{"formula": "Cd₃Hg₂S₂Te₃", "sg": "Imm2", "xc": "TASK", "calculated minimum direct band gap [eV]": 0.887}
{"formula": "rock-salt tantalum carbide", "sg": "Fm3̄m", "case": "+0.8% biaxial strain in the (110) plane", "xc": "PET-OMat-S (machine-learned potential)", "energy relative to the unstrained structure [meV per atom]": 2.571, "average in-plane stress (σ_xx + σ_yy)/2 (tensile > 0) [GPa]": 4.500}
{"formula": "Hf₂GaN", "sg": "P6₃/mmc", "xc": "DFT-PBEsol", "remark": "without LO-TO splitting", "highest-frequency Γ mode without LO–TO splitting [cm⁻¹]": 549}
{"formula": "Sr₂AgAl", "sg": "P4/mmm", "xc": "DFT-r2SCAN", "mean Fermi velocity ⟨v_F⟩ [10⁵ m/s]": 4.128, "direction-averaged Drude plasma frequency [eV]": 4.271, "intraband plasma energy for polarisation parallel to the basal plane [eV]": 4.517, "free-carrier plasma energy in the c direction [eV]": 3.730, "mean ρ_0 × λ over crystal directions [10⁻¹⁶ Ω m²]": 15.61, "basal-plane ρλ [10⁻¹⁶ Ω m²]": 15.00}
{"formula": "CoNiGe₂", "sg": "Pmc2₁", "xc": "DFT-HSE06", "E_form [eV/atom]": -0.17}
{"formula": "AgFeSe₂", "sg": "I4̄2d", "case": "on the lattice of AgFeS2", "xc": "HISS", "calculated band gap [eV]": 2.00, "measured": "unstrained AgFeSe2 (chalcopyrite, I-42d): band gap = 0.23 eV"}
{"formula": "BaCaIn₂Al₂Te₈", "sg": "P422", "case": "-1% biaxial strain in the (001) plane", "xc": "DFT-r2SCAN", "static dielectric constant ε_0": 12.0}
{"formula": "ZnGaSn", "sg": "Fmmm", "xc": "BEEF-vdW", "volume [Å³ per atom]": 22.3}
{"formula": "AgCd₂GaTe₄", "sg": "I4̄2m", "case": "-0.5% biaxial strain in the (001) plane", "xc": "PET-OMAD-S (machine-learned potential)", "energy relative to the unstrained structure [meV per atom]": 0.235, "average in-plane stress (σ_xx + σ_yy)/2 (tensile > 0) [GPa]": -0.237}
{"formula": "AgPN₂", "sg": "I4̄2d", "case": "at 12 GPa", "xc": "DFT (LDA)", "volume [Å³ per atom]": 10.1}
{"formula": "BiSe2", "sg": "Ibam", "xc": "DFT (LDA)", "mean density of states in a window of roughly ±0.4 eV centred on E_F [states/eV per atom]": 0.290}
{"formula": "HfNi2P2", "sg": "P-3m1", "case": "on the lattice of TaNi2P2", "xc": "DFT-r2SCAN", "average distance from each atom to its closest neighbor [angstrom]": 2.263, "average Hf-site bond length (12 nearest neighbors) [angstrom]": 2.770}
{"formula": "CsBaBr₃", "sg": "Pnma", "xc": "AM05", "conduction-band effective mass [m0]": 0.36}
{"formula": "La₆AsP₃Se₂", "sg": "C2", "case": "+0.8% biaxial strain in the (100) plane", "xc": "HISS+SOC", "mean density of states in a window of roughly ±0.4 eV centred on E_F [states/eV per atom]": 0.268, "energy relative to the unstrained structure [meV per atom]": 1.465, "average in-plane stress (σ_xx + σ_yy)/2 (tensile > 0) [GPa]": 1.045}
{"formula": "La₂AgGa₃", "sg": "P3m1", "xc": "DFT-PBEsol", "lowest zone-center optical phonon frequency (negative if imaginary) [cm⁻¹]": 85.73}
{"formula": "AlClBrI", "sg": "P21/m", "xc": "HSE06+D3", "volume [Å³ per atom]": 40.6}
{"formula": "CoMoN2", "sg": "P63mc", "xc": "DFT (LDA)", "calculated band gap [eV]": 0.00}
{"formula": "CdC₂N₂Se₂", "sg": "C2/c", "xc": "DFT-PBEsol", "remark": "without LO-TO splitting", "highest-frequency Γ mode without LO–TO splitting [cm⁻¹]": 2032}
{"formula": "Cs2SrMnI5Br", "sg": "I4mm", "xc": "DFT-r2SCAN", "remark": "doubtful: the cell and its end members may not have kept one structure", "energy of mixing ΔE_mix (reference states: Cs₂SrMnBr₆ and Cs₂SrMnI₆, both in space group Fm3̄m) [meV per atom]": 3.039}
{"formula": "ordered Sc₀.₅Al₀.₅N", "sg": "R3m", "case": "+3% biaxial strain in the (0001) plane, other dimensions held", "xc": "DD-RSH-CAM", "calculated minimum direct band gap [eV]": 4.541}
{"formula": "vanadium disilicide", "sg": "Fddd", "xc": "DFT-r2SCAN", "remark": "without LO-TO splitting", "highest-frequency Γ mode without LO–TO splitting [cm⁻¹]": 484}
{"formula": "KAlSeTe", "sg": "I2₁2₁2₁", "case": "+3.6% uniaxial strain along [010]", "xc": "DFT-PBEsol", "volume [Å³ per atom]": 32.0}
{"formula": "β-gallium oxide", "case": "+2% uniaxial strain along [010]", "xc": "PET-MAD-S 1.6 (machine-learned potential)", "energy relative to the unstrained structure [meV per atom]": 3.285, "applied uniaxial stress (σ > 0 for tension) [GPa]": 5.012}
{"formula": "V2Fe", "sg": "Fddd", "xc": "DFT-PBEsol", "lowest zone-center optical phonon frequency (negative if imaginary) [cm⁻¹]": 111.0}
{"formula": "perovskite barium stannate", "xc": "HISS", "calculated band gap [eV]": 3.96, "measured": "band gap = 3.1 eV (perovskite)"}
{"formula": "TaSi", "sg": "P6̄m2", "xc": "DFT-PBEsol", "lowest zone-center optical phonon frequency (negative if imaginary) [cm⁻¹]": 231.8}
{"formula": "V₃CoIr₂", "sg": "C2/m", "xc": "vdW-DF3-opt2", "volume [Å³ per atom]": 13.0}
{"formula": "Zn₃S₂Se", "sg": "R3m", "xc": "DFT-PBEsol", "remark": "without LO-TO splitting", "highest-frequency Γ mode without LO–TO splitting [cm⁻¹]": 332}
{"formula": "AlGa2AsO7", "sg": "Cm", "xc": "r²SCAN+D3(BJ)", "conduction-band effective mass [m0]": 0.35}
{"formula": "CaBi₂O₄", "sg": "R3̄m", "case": "on the lattice of SrBi2O4", "xc": "DD-r²SCANH", "calculated band gap [eV]": 4.04}
{"formula": "InBNP", "sg": "R3m", "xc": "DFT-r2SCAN", "lowest zone-center optical phonon frequency (negative if imaginary) [cm⁻¹]": 146.9}
{"formula": "CaMgScWO₆", "sg": "Cm", "xc": "DFT-HSE06", "mean density of states in a window of roughly ±0.2 eV centred on E_F [states/eV per atom]": 0.223}